Computed values

Formula  Symmetry  Case  Method  Remark  Result
monoclinic zirconia  P2₁/c  nearest-neighbor N_O–Nb_Zr pair, charge +1, spin 1/2, on the O site with 3 Zr at a mean 2.09 Å, about C1 symmetry, nucleus: Zr with 6 O at 2.06 to 2.25 Å and 1 N at 2.19 Å, 2.19 Å from the atom with the most spin  PBEsol on HSE06 geometries  not checked against measurements; this charge is never the stable one  quadrupole coupling eQVzz/h of ⁹¹Zr -24.3 MHz
monoclinic hafnium oxide  -  nearest-neighbor Ti_Hf–Zr_Hf pair, charge -2, spin 1, about C1 symmetry, nucleus: Zr with 7 O at 1.96 to 2.31 Å, part of the defect, 3.91 Å from the atom with the most spin  DFT-HSE06  not checked against measurements  quadrupole coupling eQVzz/h of ⁹¹Zr -33.7 MHz; field-gradient asymmetry η 0.60
ordered Hf₀.₅Zr₀.₅O₂  Pc  nearest-neighbor Si_Hf–W_Hf pair, polar orthorhombic phase, Hf and Zr in alternate (001) planes, charge 0, spin 1, about C1 symmetry, nucleus: Zr with 7 O at 2.06 to 2.26 Å, 3.35 Å from the atom with the most spin  r²SCAN on HSE06 geometries  not checked against measurements  quadrupole coupling eQVzz/h of ⁹¹Zr -19.1 MHz
ZrSiO4  I41/amd  F on O's site next to a vacancy of O, charge 0, spin 1/2, about Cs symmetry, nucleus: Zr with 7 O at 2.08 to 2.29 Å and 1 F at 2.09 Å, 4.37 Å from the atom with the most spin  r²SCAN on HSE06 geometries  not checked against measurements; this charge is never the stable one  quadrupole coupling eQVzz/h of ⁹¹Zr -20.7 MHz